First-principles data

Crystal & Theory & Longest Ta-N bond length within the adsorbate [Å] & Longest C-N bond length within the adsorbate [Å] \\
\hline
Ta(N(CH3)2)(NH) adsorbed on N-terminated ε-TaN(10-11) & rev-vdW-DF2 & 2.17 & 1.48 \\